{"formula": "InP", "sg": "F-43m", "case": "recoiling P atom, bonded to 4 In, 144-atom cell at 0 K, kicked along [0.75 0.4 1], 54° from pointing at a bonded neighbour, on a line that passes 1.4 Å from the P atom 3.9 Å ahead", "xc": "r2SCAN molecular dynamics", "peak displacement of the struck atom (6.91 eV recoil) [Å]": 2.46, "peak displacement of the struck atom (8.29 eV recoil) [Å]": 2.85, "peak displacement of the struck atom (9.95 eV recoil) [Å]": 4.21, "peak displacement of the struck atom (11.9 eV recoil) [Å]": 5.60, "peak displacement of the struck atom (13.1 eV recoil) [Å]": 5.54, "peak displacement of the struck atom (14.3 eV recoil) [Å]": 6.74}